Computed values

With HSE06 with spin–orbit coupling, we obtain for holes in weberite-type La3TaO7 (Cmcm) a maximum power factor divided by relaxation time at room temperature of 9.4 ×10¹⁰ W/(m K² s), a maximum power factor divided by relaxation time at 600 K of 16 ×10¹⁰ W/(m K² s) and a maximum power factor divided by relaxation time at 900 K of 18 ×10¹⁰ W/(m K² s).
Calculations on holes in Al2SiS (I-42d, tetragonal) with r2SCAN with spin–orbit coupling yield a maximum power factor divided by relaxation time at room temperature of 32 ×10¹⁰ W/(m K² s), a maximum power factor divided by relaxation time at 600 K of 71 ×10¹⁰ W/(m K² s) and a maximum power factor divided by relaxation time at 900 K of 92 ×10¹⁰ W/(m K² s).